Compound, System, Method, Remark, Interlayer separation Δz between cation planes 1 and 2 (plane 1 on the higher-vacuum-level side) [Å], Interlayer separation Δz between cation planes 2 and 3 (plane 1 on the higher-vacuum-level side) [Å], Interlayer separation Δz between cation planes 3 and 4 (plane 1 on the higher-vacuum-level side) [Å], Interlayer separation Δz between cation planes 4 and 5 (plane 1 on the higher-vacuum-level side) [Å]
"free-standing Hf0.5Zr0.5O2 slab (parent phase: monoclinic P21/c, orientation: (111), cation layers: 5)", "Hf and Zr alternating plane by plane, 4 surface O swapped one-for-one for NH on each side of a cell of area 49 Å²", r2SCAN+rVV10, not checked against measurements; sensitive to the arrangement of H, 2.787, 2.825, 2.825, 2.787